DFT results

Compound  System  Functional  Remark  Core-level Si 2p3/2 binding-energy shift (relative to Si bonded to 2 H and 2 N in gaseous SiH2(NMe2)2) [eV]  Initial-state part of the Si 2p3/2 shift (relative to Si bonded to 2 H and 2 N in gaseous SiH2(NMe2)2) [eV]  Final-state (screening) part of the Si 2p3/2 shift (relative to Si bonded to 2 H and 2 N in gaseous SiH2(NMe2)2) [eV]
amorphous HfO2 with 6.7 OH groups/nm²  Si atom (bonded to 2 H and 2 N) of intact adsorbed SiH2(NMe2)2, surface concentration Γ = 0.84 nm⁻²  r2SCAN ΔSCF on r2SCAN+rVV10 geometries  not checked against measurements; one small patch, and a learned potential made the glass  -0.47  0.54  -1.01